Computed values

zinc-blende magnesium selenide (space group F-43m, No. 216), (110) surface, film thickness 10.5 Å
functional: HSE06@PBE
calculated band gap: 3.64 eV
experiment: bulk MgSe (zinc blende, F-43m): band gap = 4.05 eV (300 K)

Ni2GeNb (space group Pmmn, No. 59), (100) surface, film thickness 6.0 Å
functional: PBE
WF: 4.56 eV

GeC5 (space group P3m1, No. 156), (11-20) surface, film thickness 4.1 Å
functional: LDA
remark: doubtful: it includes the strain energy of another functional's geometry
surface energy per unit area: 1.93 J/m2

CsPbCl2F (space group Cmmm, No. 65)
functional: PBEsol+D3(BJ)
electron band mass: 0.31 mₑ

Ta5NbC3N3 (space group Imm2), neutral C-on-N antisite (next to 5 Ta), 36-atom cell
functional: TPSS
average DOS within approximately ±0.4 eV of the Fermi level: 0.341 states/eV per atom

Li2ZnSi2O6 (space group P2, No. 3)
functional: PBE
average distance d_avg from Si to the 4 nearest atoms: 1.638 Å

Nb2WMo2 (space group I4/mmm, No. 139)
functional: PBE
remark: without LO-TO splitting
ω_max(Γ): 261 cm⁻¹

Ca3AsPO8 (space group R3m, No. 160)
functional: PBEsol
formation energy from the elements: -2.61 eV/atom

YFe2Si2 (space group I4/mmm, No. 139)
functional: PBEsol
average DOS within approximately ±0.2 eV of the Fermi level: 0.886 states/eV per atom

Ta4Co2N (space group Fd-3m, No. 227), neutral hydrogen at an interstitial site (H_i), 28-site supercell
functional: r²SCAN
average DOS within approximately ±0.4 eV of the Fermi level: 0.591 states/eV per atom
spin polarization near the Fermi level: -24.74 %
total spin magnetic moment of the cell: 10.86 Bohr magnetons
maximum site-projected spin moment: 1.258 Bohr magnetons

BiAgSeTe (space group R3m), neutral Bi-on-Ag antisite, 28-atom cell, from the pure elements
functional: LDA
E_f: 0.64 eV

Al2In2AsSb3 (space group Cmm2, No. 35)
functional: r²SCAN
formation energy from the elements: -0.29 eV/atom